Simulation summary

| Crystal | Case | Method | Hole self-trapping energy E_ST from hybrid-DFT relaxation [eV] | Self-trapped hole level depth (hybrid functional, relaxed) [eV] |
|---|---|---|---|---|
| periclase (magnesium monoxide) | share: 47.5 | HSE06's form, relaxed | 0.49 | 2.16 |